Computed values

formula	symmetry	case	theory	result
SrNiF6	R-3m	-4.5% biaxial strain in (11-20), no Poisson relaxation	HSE	calculated direct band gap 3.773 eV
PbAt2	P63mc	+2.4% strain along the [11-20] axis, no transverse cell relaxation	rVV10	calculated direct band gap 1.346 eV
KAgO2	Pmmm	-	N12	formation enthalpy -0.6 eV atom⁻¹
Sc2Ag3	I4/mmm	-	GGA-PBEsol	density of states N(E) averaged over approximately E_F ± 0.4 eV 0.696 states/eV per atom
Y2SiS	P4/mmm	-	r²SCAN+SOC	calculated energy band gap 0.0 eV
Ge4S7O	Cm	-	rVV10	hole effective mass m_h* harmonically averaged over directions 0.586 m0; maximum phonon frequency at Γ (simulation cell) 433.5 cm^-1
BaBiO2Br	I4mm	using the BaBiO2I cell parameters	GGA-PBEsol	calculated energy band gap 1.8 eV
YRh3P	I4mm	-	HSEsol+SOC	atomic volume 16 Å3/atom